MS2 gives NbSiC2 [P3m1] a DOS within ~0.4 eV of EF of 0.256 states/eV per atom.
DFT-PBEsol predicts that delta′-dititanium nitride [I4_1/amd] has a DOS within ~0.4 eV of EF of 0.466 states/eV per atom.
LAK predicts that a neutral C vacancy in Ti3AlC [Pm-3m] (40-atom cell) has a DOS within ~0.4 eV of EF of 0.666 states/eV per atom.
DFT-PBEsol gives As substituting for Ge (site 4 of 4) in Si3CGe2 [Cm] (25% As) a DOS within ~0.4 eV of EF of 0.194 states/eV per atom.
DFT-PBEsol predicts that a neutral Eu monovacancy (VEu) in europium hexaboride [Pm-3m] (28 atoms/cell) has a DOS within ~0.4 eV of EF of 0.855 states/eV per atom, a spin polarization around the Fermi energy of 89.14 %, a total spin magnetic moment of the cell of 19.6 μB and a largest local spin magnetic moment μ_spin of 6.391 μB.
DFT-PBEsol gives a free-standing 2D crystal of Pd5AlI2 (remark: doubtful) a DOS within ~0.4 eV of EF of 0.432 states/eV per atom.
WC predicts that a neutral Cu monovacancy (VCu) (next to 8 Al and 2 Cu) in RhCu3Al8 [C2] (36 atoms/cell) has a DOS within ~0.4 eV of EF of 0.381 states/eV per atom.
DFT-PBE predicts that BaSrTiVO6 [Pmmm] has a DOS within ~0.4 eV of EF of 0.238 states/eV per atom and a spin polarization around the Fermi energy of 69.46 %.
DFT-PBEsol predicts that Sn3PbGe4Si4 [Cm] has a DOS within ~0.4 eV of EF of 0.068 states/eV per atom and an energy of mixing ΔE_mix (reference states: SnGeSi and PbGeSi, both in space group Cm) of 5.667 meV per atom.
DFT-PBE gives Ga at the Si position (GaSi) in beta1-trinickel silicide (1 out of 8) (remark: doubtful) a DOS within ~0.4 eV of EF of 0.583 states/eV per atom.
DFT (r2SCAN) predicts that SrAg2 [Imma] (remark: doubtful: the k-mesh, or the interpolation on it, may be too coarse) has a DOS within ~0.4 eV of EF of 0.378 states/eV per atom.
DFT (r2SCAN) predicts that Al substituting for V in rutile VO2 [P42/mnm] (1 in 8) has a DOS within ~0.4 eV of EF of 0.430 states/eV per atom, a spin polarization around the Fermi energy of 99.13 %, a total spin magnetic moment of the cell of 6 μB and a largest local spin magnetic moment μ_spin of 1.137 μB.
DFT-PBE gives Au substituting for Ag (site 1 of 2) in Ag3Cu3Sn2 [Pmm2] (8.33% Au) a DOS within ~0.4 eV of EF of 0.275 states/eV per atom.
PBE+D3(BJ) predicts that cadmium germanium arsenide [Amm2] (remark: doubtful: the average over energy may be far from the value at the Fermi level itself, and can even change the other way) has a DOS within ~0.4 eV of EF of 0.289 states/eV per atom.
WC predicts that RuPtNi4Si6 [I-42m] has a DOS within ~0.4 eV of EF of 0.474 states/eV per atom.
DFT (r2SCAN) predicts that B at the C position (BC) (next to 4 Ti and 2 W) in WTi5C6 [P-1] (1 out of 18) has a DOS within ~0.4 eV of EF of 0.246 states/eV per atom.
DFT (r2SCAN) predicts that Pd2Sb2TeSe [P2_1] has a DOS within ~0.4 eV of EF of 0.405 states/eV per atom and an energy of mixing ΔE_mix (reference states: PdSbSe and PdSbTe, both in space group P213) of 11.99 meV per atom.
optB88-vdW predicts that HfPt2Se3Te3 [P3m1] (remark: doubtful: the average over energy may be far from the value at the Fermi level itself, and can even change the other way) has a DOS within ~0.4 eV of EF of 0.248 states/eV per atom.
MS2 predicts that tetragonal tungsten disilicide has a DOS within ~0.4 eV of EF of 0.130 states/eV per atom.
PBE+D3(BJ) predicts that Nb at the Pt position (NbPt) in 1T-platinum diselenide [P-3m1] (biaxial ε∥ = +2.4% on (0001), doping level 1/9) has a DOS within ~0.4 eV of EF of 0.340 states/eV per atom.
optB86b-vdW predicts that Hf4NiP [P4/mcc] has a DOS within ~0.4 eV of EF of 0.812 states/eV per atom.
DFT-PBE predicts that neutral antisite Ru on the Ni sublattice (RuNi) in RuPd2NiGe2 [P-4m2] (24 atoms/cell) has a DOS within ~0.4 eV of EF of 0.773 states/eV per atom.
WC predicts that Ga substituting for Cu (next to 4 Al, 4 Cu and 4 Pd) in FePd3Cu3Al [P-4m2] (16.7% Ga) has a DOS within ~0.4 eV of EF of 0.612 states/eV per atom, a spin polarization around the Fermi energy of -52.77 %, a total spin magnetic moment of the cell of 7.03 μB and a largest local spin magnetic moment μ_spin of 3.217 μB.
vdW-DF-cx predicts that nickel(II) sulfide [P-3m1] has a DOS within ~0.4 eV of EF of 0.754 states/eV per atom.